Calculated properties

At the r2SCAN shifted to the HSE06 gap level, Sr3Ta2O8 (strontium tantalum oxide) (space group C2/c) shows an absorption threshold for vertical transitions at α = 1 μm⁻¹ of 5.81 eV, a theoretical E_onset − E_g of 0.19 eV, an absorption threshold for vertical transitions at α = 10 μm⁻¹ of 6.16 eV, a direct-transition absorption coefficient α(589 nm) of 0.00 per μm and a η_max of an ideal 0.5 μm thick solar cell (direct transitions only) of 0.0 %.
At the r2SCAN+rVV10 shifted to the HSE06 gap level, C5H5ClN2 (space group P21/c) shows an absorption threshold for vertical transitions at α = 1 μm⁻¹ of 3.97 eV, a theoretical E_onset − E_g of 0.03 eV, an absorption threshold for vertical transitions at α = 10 μm⁻¹ of 4.03 eV, a direct-transition absorption coefficient α(589 nm) of 0.00 per μm and a η_max of an ideal 0.5 μm thick solar cell (direct transitions only) of 0.0 %.
According to r2SCAN+rVV10 shifted to the HSE06 gap, BeHCl (space group Cmc21) has an absorption threshold for vertical transitions at α = 1 μm⁻¹ of 7.04 eV, a theoretical E_onset − E_g of 0.23 eV, an absorption threshold for vertical transitions at α = 10 μm⁻¹ of 7.68 eV, a direct-transition absorption coefficient α(589 nm) of 0.00 per μm and a η_max of an ideal 0.5 μm thick solar cell (direct transitions only) of 0.0 %.
At the r2SCAN shifted to the HSE06 gap level, barium hexafluorostannate (space group R-3m) shows an absorption threshold for vertical transitions at α = 1 μm⁻¹ of 8.09 eV, a theoretical E_onset − E_g of 0.52 eV, an absorption threshold for vertical transitions at α = 10 μm⁻¹ of 8.57 eV, a direct-transition absorption coefficient α(589 nm) of 0.00 per μm and a η_max of an ideal 0.5 μm thick solar cell (direct transitions only) of 0.0 %.